Task: estimate the r²SCAN result for ScTi3Ni12 [P-6m2].
Answer: net moment 0.00 μB per atom

Q: What does r²SCAN give for NaCaLa3O6 [R-3c]?
A: The net moment is 0.00 μB per atom.

Q: What does r²SCAN give for Cs2Ba2TiNb2O10 [Cmce]?
A: The bulk modulus is 56 GPa.

Task: estimate the r²SCAN result for Tl31Ga(P2O7)8 [P3] (NSP calculation).
Answer: volume 16.8 Å³ per atom